We ran GGA-PBEsol on PbSc2ZrO6 (P21/c) and found that its volume is 14.6 Å³/atom.
We ran SevenNet-0 (machine-learned potential) on TaRhCu2 (P4/mmm) (remark: without LO-TO splitting) and found that its highest zone-center phonon frequency is 240 cm-1.
When CdZnF4 (Cmmm) (at 12 GPa) is calculated with GGA-PBEsol, the lattice constant a is 6.700 Å, the lattice constant b is 6.712 Å, the lattice constant c is 3.242 Å, the density is 5.781 g/cm³, the mean distance to the nearest neighbour is 1.991 Å and the shortest distance from F to its first shell of neighbours is 1.917 Å.
We ran LAK on BaAl2SnO6 (P4/mmm) (at 1.5 GPa) (remark: doubtful) and found that its density of states within about 0.2 eV of the Fermi level is 0.046 states/eV per atom.
We ran GGA-PBEsol on Hf3Al3C5 (P6_3/mmc) (+1% isotropic strain within the (0001) plane) and found that its lattice constant a is 3.341 Å, its lattice constant c is 27.12 Å, its density is 8.572 g/cm³, its mean distance to the nearest neighbour is 2.131 Å, its shortest distance from C to its first shell of neighbours is 1.929 Å and its longest distance from C to its first shell of neighbours is 2.348 Å.
We ran GGA-PBEsol on MgCdC12 (P6/mmm) and found that its lattice constant a is 4.311 Å, its density is 2.817 g/cm³, its mean distance to the nearest neighbour is 1.652 Å, its shortest distance from Mg to its first shell of neighbours is 2.358 Å and its longest distance from Mg to its first shell of neighbours is 2.358 Å.
When CaPtZnGa (R3m) is calculated with GGA-PBE, the density of states within about 0.2 eV of the Fermi level is 0.491 states/eV per atom and the mean Fermi velocity is 5.651 10⁵ m/s.
We ran GGA-PBE on GaAl2N2P (P21) and found that its mean electron effective mass is 0.23 m_e.